| Compound | Space group | Case | Functional | Result |
|---|---|---|---|---|
| ZnBe3Se4 | P-43m, cubic | iodine incorporated on the selenium sublattice, 1 of 32 replaced | r²SCAN | a-axis lattice constant 5.309 Å; ⟨d⟩ from the doped site to its 4 NNs 2.598 Å; change in cell volume per atom 0.903 % |
| RhLa2CaS2O4 | P-1, triclinic | - | SevenNet-0 (machine-learned potential) | ΔE_f -2.2 eV per atom |
| AlCuPt2 | P4/mmm, tetragonal | cadmium incorporated on the aluminum sublattice, 1 of 8 replaced | BEEF-vdW | energy of substitution 1.8 eV |
| Mo8SrC9 | Cc, monoclinic | pair arrangement: intermediate | r2SCAN-L | electronic density of states near the Fermi level (within about 0.4 eV) 0.472 states/eV per atom |